DFT-PBEsol gives triclinic Au3Ge2 (100) (space group P-1, #2) (film thickness 9.8 Å) an electron work function of 4.65 eV.
DFT-PBEsol gives hexagonal NbCuSe2 (11-20) (space group P63mc, #186) (film thickness 5.3 Å) an electron work function of 4.66 eV.
DFT (r2SCAN) predicts that orthorhombic BaGa2Ge2 (110) (space group Cmcm, #63) (film thickness 12.2 Å) has an electron work function of 3.05 eV.
hybrid DFT (HSE06) gives tetragonal MgY2Sc (110) (space group P4/mmm, #123) (film thickness 5.0 Å) (remark: doubtful) an electron work function of 2.96 eV.
DFT (r2SCAN) predicts that cubic TaCoCuAl (110) (space group F-43m, #216) (film thickness 6.3 Å) has an electron work function of 4.62 eV.
hybrid DFT (HSE06) predicts that tetragonal Rh4PtAl5 (110) (space group P4/mmm, #123) (film thickness 4.2 Å) has an electron work function of 4.83 eV.
DFT-PBEsol predicts that tetragonal SmCoSb2 (101) (space group P4/nmm, #129) (film thickness 7.8 Å) has an electron work function of 4.22 eV.
DFT (r2SCAN) gives orthorhombic AgAsS (001) (space group Pnma, #62) (film thickness 5.9 Å) (remark: doubtful) an electron work function of 4.62 eV.
DFT-PBEsol gives the (0001) surface of Ni2Sn3 (space group R-3c) (10.9 Å film) an electron work function of 4.09 eV.
WC predicts that cubic Pd6Ag2B (111) (space group Fm-3m, #225) (film thickness 18.5 Å) has an electron work function of 4.91 eV.
MS-B86bl gives rhombohedral ordered Zr0.5Ti0.5As (11-20) (space group R3m, #160) (film thickness 5.5 Å) an electron work function of 3.98 eV.
DFT (r2SCAN) gives trigonal Fe3Co2Pt (10-10) (space group P-3m1, #164) (film thickness 3.5 Å) an electron work function of 3.97 eV.
HISS gives rhombohedral Ag5Al3 (11-20) (space group R3m, #160) (film thickness 7.3 Å) an electron work function of 4.25 eV.
optB86b-vdW gives tetragonal TiPdNiAu (100) (space group I-4m2, #119) (film thickness 11.5 Å) an electron work function of 4.68 eV.
HISS gives the (10-10) surface of Cu5In (space group P-62m) (15.9 Å film) an electron work function of 4.29 eV.
WC predicts that hexagonal Ta4SnC2P (11-20) (space group P-6m2, #187) (film thickness 8.1 Å) has an electron work function of 4.02 eV.
HSE12 gives a (001)-oriented film of TaNb2 (thickness ~10 Å, V replacing the outermost Nb atoms) an electron work function of 3.34 eV.
HSE12 predicts that tetragonal ordered Zr2.5Ti0.5Zn2 (110) (space group P4/mmm, #123) (film thickness 6.9 Å) has an electron work function of 4.11 eV.
DFT-PBEsol gives tetragonal Sc5Ir4In (110) (space group P4/mmm, #123) (film thickness 6.6 Å) an electron work function of 3.97 eV.
OFR2 predicts that tetragonal Ca2Pd3 (100) (space group P4/mbm, #127) (film thickness 14.0 Å) has an electron work function of 3.18 eV.
DFT (LDA) gives the (10-10) surface of NbIrIn (space group P-62m) (20.0 Å film) an electron work function of 4.41 eV.
optB88-vdW predicts that orthorhombic Pt5In (010) (space group Cmmm, #65) (film thickness 11.9 Å) has an electron work function of 5.78 eV.
DFT (r2SCAN) predicts that the (10-10) surface of Nb2IrAl3 (space group P63/mmc) (13.4 Å film) has an electron work function of 3.93 eV.
hybrid DFT (HSE06) predicts that trigonal Mo2CrRuN4 (10-10) (space group P-3m1, #164) (film thickness 4.9 Å) has an electron work function of 4.94 eV.